Formula, Symmetry, Case, Theory, Result, observed
InAsS, Pnma, -, "perturbation theory for the Raman spectrum (r²SCAN, on rev-vdW-DF2's modes)", "scattering efficiency of the strongest Raman line above 50 cm⁻¹ 7110.8 10⁻⁹ per cm and steradian; scattering efficiency of all the Raman lines above 50 cm⁻¹, longitudinal ones aside 33232.0 10⁻⁹ per cm and steradian; share of the strongest Raman line in the spectrum's area 21 %", -
Hg₂TeO₄, "C2/c, no. 15", (021) face, r²SCAN+rVV10, surface energy 0.45 J/m², -
BiRuTe, P21/c, -, "AMSET without the carriers' screening of phonons (r²SCAN's bands fitted to HSE06's, with spin-orbit coupling)", mobility of electrons at 600 K by AMSET 48 cm²/(V s); peak power factor with electrons at 600 K by AMSET 42.1 μW/(cm K²); Seebeck coefficient with 10¹⁹ electrons per cm³ at 600 K by AMSET -411 μV/K; peak figure of merit with electrons at 600 K for an assumed lattice 1.07; mobility of electrons at 600 K by AMSET along the second-best axis 62 cm²/(V s); rate at which polar phonons scatter electrons in the pure crystal at 600 K 41.1 per ps, -
Y₆As₅, "C2/m, no. 12", (131) face, r²SCAN, surface energy 0.76 J/m², -
Sr₂Sc₂Sn₂O, "I4/mmm, no. 139", -, r²SCAN, magnetic moment 0.00 μB per atom, -
alpha-Sr₃(PO₄)₂, "R3̄m, no. 166", -, HSE, formation energy -3.01 eV per atom, formation enthalpy = -980 kcal/mol (298 K)
rhombohedral BiFeO₃, "R3c, no. 161", temperature: 300, Boltzmann equation in PBEsol, "mean width of the phonons, as a share of their frequency, at 300 K by the Boltzmann equation in PBEsol 5.07 %; share of the lattice thermal conductivity that is tunnelling between modes at 300 K by the Boltzmann equation in PBEsol 14.71 %", -
NaZnSb₂, "Pmmn, no. 59", -, "Meep, on r²SCAN+rVV10", wire-grid extinction ratio at 365 nm 32.5 dB; wire-grid transmittance at 365 nm 64 %, -
CdIn₄As₄Se, "Cm, no. 8", -, r²SCAN+rVV10, volume 28.2 Å³ per atom, -
BiSbTe₂S, "R3m, no. 160", -, rev-vdW-DF2, magnetic moment 0.00 μB per atom, -
MnP-type RhGe, -, -, r²SCAN, shear modulus 66 GPa; Young's modulus 175 GPa, -
Ca₃CdO₄, "Pm3̄m, no. 221", (310) face, r²SCAN, surface energy 1.10 J/m², -
TaMnSi, P-62m, -, r²SCAN, magnetic moment 0.00 μB per atom, -
ordered In₀.₇₅Ga₀.₂₅P, "I4̄2m, no. 121", (101) face, r²SCAN, surface energy 0.98 J/m², -
SrGe(BO₃)₂, "R3̄, no. 148", -, r²SCAN, formation energy -2.59 eV per atom, -
Sr3Zr2O7, I4/mmm, -, r²SCAN, electronic permittivity by r2SCAN 3.99, -